Calculated properties

| crystal | symmetry | case | functional | remark | result |
|---|---|---|---|---|---|
| H/Ge(100)-(2×1) at 1 ML coverage (one H on each dimerized Ge) | - | band of the symmetric N-C stretch of CH3 bonded to N (mixed with the rock of CH3 bonded to N; 3 modes per cell) at the reacting site after the step Ge-H* + Hf(NMe2)4 → Ge-Hf(NMe2)3* + HNMe2, cell area 1.3 nm² | r²SCAN+rVV10 | not checked against measurements; this method's intensities are noisy on Si and Ge, and weak ones by twofold or more; the product may have lower forms | infrared band strength per cell for out-of-plane polarisation 13 km/mol |
| interstitial Cl in amorphous In-Ga-Zn oxide (In:Ga:Zn = 1:4:1) | - | at a site where it rests at charge -1 as a chloride ion, with Cl bonded to Zn at 2.33 Å, In at 2.71 Å, Fermi level at the conduction band minimum, against ½Cl2 | HSE06 (relaxed in HSE06) | a learned potential made the glass; not checked against measurements; one site in one model | E^f (q = -1) -1.14 eV |
| monoclinic HfO2 | P21/c | interstitial B, charge 0, spin 1/2, about C1 symmetry, nucleus: O with 1 B at 1.48 Å and 3 Hf at 2.10 to 2.21 Å, 1.48 Å from the atom with the most spin | r²SCAN on HSE06 geometries | this charge is never the stable one; in a test radical the isotropic part was over 25% off the all-electron value | isotropic part of the ¹⁷O hyperfine tensor -19.7 MHz; b(¹⁷O) in A∥ = a + 2b -6.36 MHz |
| cubic BAs | F-43m | F on As's site, charge +1, 1 unpaired electron, F relaxed off the site, no free-carrier scattering, 1e20 defects/cm³ | HSE06 (partly with r²SCAN force constants) + T-matrix and Boltzmann transport | the same calculation in r2SCAN missed its lab check on dopants that give free carriers; leaves out scattering by the defect's spin or reorientation; from a small supercell, whose images affect the defect strongly | LTC at 300 K with a 20 nm boundary MFP 15.5 W m⁻¹ K⁻¹; LTC at 300 K with a 100 nm boundary MFP 31.3 W m⁻¹ K⁻¹; LTC at 300 K with a 1000 nm boundary MFP 48.6 W m⁻¹ K⁻¹ |
| reduced-density amorphous InGaZnO$_4$ (ρ = 4.75 g cm⁻³) | - | Zn atom (neighbours O at 1.83 and 2.09 Å; H at 1.63 Å; nearest metal In at 2.76 Å; 1.63 Å from the defect) at an O vacancy holding one H (charge 0; as H on metal; the missing O was bonded to 2 In and 1 Zn; nearest metals Zn at 1.7 Å, In at 2.3 Å, In at 2.4 Å, Ga at 3.2 Å and Ga at 3.7 Å) | r2SCAN | not checked against measurements; a learned potential made the glass; the isotropic part lacks core polarization; this form is never the stable one in HSE06 | ⁶⁷Zn Fermi contact coupling constant -1.0 MHz; smallest-magnitude principal value of the ⁶⁷Zn hyperfine tensor -5.3 MHz; intermediate-magnitude ⁶⁷Zn A-tensor principal component -7.4 MHz; principal ⁶⁷Zn hyperfine coupling constant of largest magnitude 9.8 MHz |
| a-Ga$_2$O$_3$ | - | O atom (bonded to 3 Ga; 3.90 Å from the defect) at interstitial H (charge -1; as a hydroxyl; nearest metals Ga at 2.5 Å, Ga at 2.6 Å, Ga at 2.6 Å, Ga at 2.7 Å and Ga at 3.0 Å) | r2SCAN | such values missed their lab check; a learned potential made the glass; metals trap two of the electrons, and in HSE06 such forms are almost never as stable as charge +1 | ¹⁷O quadrupolar coupling constant C_Q 3.79 MHz; quadrupole asymmetry parameter η 0.15 |
| gas-phase ion-pair formation e⁻ + Nb(O)Me → NbMe⁺ + O⁻ + e⁻ | - | - | CCSD(T)//ωB97X-D3(BJ) | not checked against measurements; some of this molecule's thresholds have a large triples correction | 0 K thermochemical limit for the reaction 13.05 eV |
| graphite(0001) | - | one impact of a neutral 30 eV Ar atom, incident along the normal, aimed at a point 0.1 Å from the middle of the widest gap between the top atoms, on a line that passes 1.32 Å from C at the top and 1.36 Å from C at the top, slab at 0 K, depths below the host's highest atom, negative above it | r²SCAN molecular dynamics | one trajectory, not a mean | lattice kinetic energy of the slab at time 1.1 fs 0.00 eV; lattice kinetic energy of the slab at time 6.5 fs 0.00 eV; lattice kinetic energy of the slab at time 12 fs 0.08 eV; lattice kinetic energy of the slab at time 18.4 fs 2.05 eV; lattice kinetic energy of the slab at time 20 fs 3.37 eV; lattice kinetic energy of the slab at time 43.9 fs 9.49 eV |
| P-doped silica glass (PSG, atomic P/Si = 1/8, Si$_{32}$P$_4$O$_{74}$ supercell) | - | one Ar atom, deepest energy well in a single cell, centered 3.31 Å from the closest atom of the undisturbed matrix, with a closest contact of 3.32 Å between Ar and O | r²SCAN+rVV10 | not checked against measurements; the glass is a bond-switching model | gas insertion energy E$_{ins}$ (w.r.t. the free gas, negative for binding) -0.27 eV; zero-point energy (ZPE) contribution to the energy of solution 0.01 eV |
| RuAl(110) with 1.0 Br per nm² on its terrace | - | etch step *AlBr + *Br → AlBr2(g) (the Al is an adatom, and takes Br from the terrace), 1.00 nm² cell | r²SCAN+rVV10 | not checked against measurements; its electronic state is in doubt; r2SCAN+rVV10's magnetism here may be an artefact | reaction energy excluding product desorption 0.41 eV |
| the reaction RhH(PF3)4* → RhH(PF3)3* + PF3* on Rh(111) | - | - | optB88-vdW//rev-vdW-DF2 | the same calculation in rev-vdW-DF2 missed its lab check; an adsorbed state has a lower form, perhaps behind a barrier; no saddle was found on the path | barrier along the proposed path, relative to the adsorbed reactant 0.00 eV |
| free pair of neutral krypton atoms | - | lowest-energy electronic solution found, classical scattering integral over the repulsive part of the pair potential, energy as E$_{CM}$ | scalar-relativistic Hartree-Fock | the same calculation in r2SCAN missed its lab check on noble gases' repulsion below 80 eV | MTCS at 100 eV 5.27 Å²; MTCS at 300 eV 2.99 Å²; MTCS at 1000 eV 1.51 Å²; MTCS at 3000 eV 0.791 Å² |